{"formula": "AlGaP₂", "sg": "P4̄m2", "xc": "PET-MAD-S 1.6 (machine-learned potential)", "energy of mixing from AlP and GaP in the F-43m structure [meV/atom]": 1.471}
{"formula": "AlGa₃P₄", "sg": "P4̄3m", "xc": "PBE+D3(BJ)", "energy of mixing from AlP and GaP in the F-43m structure [meV/atom]": 2.327}